Simulation summary

With rev-vdW-DF2, we obtain for S4Se6Sn4Ti [P3m1, trigonal] a formation energy of -0.55 eV per atom.
With SCAN+rVV10, we obtain for AlInPSb [P3m1, trigonal] a formation energy of -0.21 eV per atom.
With r2SCAN, we obtain for Fe2Rh5Pt [I4/mmm] a formation energy of -0.15 eV per atom.
Calculations on Al3Ga4NSb6 [R3m, rhombohedral] with MACE-MPA-0 (machine-learned potential) yield a formation energy of -0.04 eV per atom.